Computed values

At the r2SCAN+rVV10 level, the reaction HCl(g) → Cl* + H* (dissociative adsorption; Cl goes to the In adatom and H to the In rest atom) at an adatom and the nearest rest atom (bare In and bare In) on InN (0001) surface, 2×2, In adatoms, otherwise adsorbate-free (in-plane supercell area 1.30 nm²) (remark: its electronic state is in doubt; the path was followed in a higher electronic state) shows a change in zero-point energy from the separated reactants to the product of 0.02 eV.
According to r2SCAN+rVV10, the etch step *AlCl + HCl(g) → *AlCl-Cl + H (on 1 Cl) (HCl splitting its H-Cl bond; once the site has reacted with 1 HCl) on pristine amorphous Al2O3 (initial-state d(Al–O) = 1.71, 1.79, 1.82 Å, d(Al–Cl) = 2.11 Å, 1.11 nm² surface cell) (remark: one patch of a glass that a learned potential made; other bonds change too; the product isn't quite the equation's) has a ΔZPE_rxn (separated reactants → product) of 0.05 eV.
At the r2SCAN+rVV10 level, the etch step (*F)(*O)2(*OH)GaF2 → the surface without it + GaF3(g) (GaF3 leaving; once the site has reacted with 3 HF) on bare β-Ga2O3(010) (1.37 nm² cell) (remark: other bonds change too; the surface is metastable, as it has a lower form) shows a zero-point energy correction to ΔE_rxn, products separated of 0.00 eV.
At the r2SCAN+rVV10 level, the etch step (*O)3Si(OH) + HF(g) + NH3(g) → (*O)2SiF(OH) + *OH + NH3(g) (HF breaking the Si-O back bond, with NH3 as the proton's relay) on hydroxylated (101) surface of α-cristobalite SiO2 with 4.9 single silanol groups nm⁻² (1.63 nm² slab cell) shows a zero-point energy correction to the reaction energy, from separated reactants to separated products of 0.12 eV.
According to r2SCAN+rVV10, the etch step (*Si)Ge(OH)3 + H2O(g) + H2O(g) → *SiH + Ge(OH)4(g) + H2O(g) (H2O breaking the last Ge-Si back bond, with a second H2O as the proton's relay; once the site has reacted with 2 H2O) on Si0.5Ge0.5(100)-2×1 with one H saturating the dangling bond of each dimer atom (Ge site with initial Ge-O bond lengths of 1.78, 1.79 and 1.80 Å and Ge-Si of 2.40 Å, cleavage of the 2.40 Å bond, 1.22 nm² surface cell) (remark: may include the relief of strain in an etched pit; one random arrangement of the alloy) has a zero-point energy correction to the reaction energy from separated reactants to separated products of -0.02 eV.
According to r2SCAN+rVV10, the reaction Si-O + H2 → Si-H + H-O of one molecule with one Si-O bond in MgSiO3 with an amorphous structure (scission of one typical 1.68 Å bond, first shell of attacked Si: 4 O, of departing O: 2 Si + 1 Mg, O-centered angles involving this bond 90° and 154°) (remark: a learned potential made the glass; other bonds change too) has a change in zero-point energy on reaction (from the free molecule and the empty glass) of 0.28 eV.
According to r2SCAN+rVV10, the ligand transfer Cl* + Hdmae → dmae* + HCl (dmae = 2-dimethylaminoethoxide), which hands dmae to a top Cu atom (originally bonded to 3 Cl) on (110) facet of CuCl (1.60 nm² slab cell) (remark: the product has a lower form; the whole slab distorted, so it may not be the real surface) has a zero-point energy correction to the reaction energy, from separated reactants to separated products of -0.16 eV.
At the r2SCAN+rVV10 level, the etch step (*O)Si(OH)3 + H2O(g) → *OH + Si(OH)4(g) (H2O breaking the last Si-O back bond, with a neighbouring group of the surface as the proton's relay; once the site has reacted with 2 H2O) on amorphous Si2N2O with 1.7 NH2, 3.4 OH and 3.4 NH per nm² (at the Si that starts bonded to O at 1.62, O at 1.62, O at 1.63 and O at 1.63 Å, whose 1.62 Å bond breaks, 1.18 nm² cell) (remark: its edge-sharing tetrahedra may be unusually reactive; one patch of a glass that a learned potential made; one site of one small amorphous model; the surface is metastable, as it has a lower form) shows a zero-point energy correction to the reaction energy from separated reactants to separated products of -0.01 eV.
According to r2SCAN+rVV10, the reaction I* + H* → HI(g) (recombinative desorption) at two top atoms that face each other across a trough (Ge-I and Ge-H) on H-terminated Ge(110) except at the reaction site (in-plane supercell area 1.36 nm²) has a zero-point vibrational energy (ZPVE) correction to the reaction energy for forming the separated products of -0.09 eV.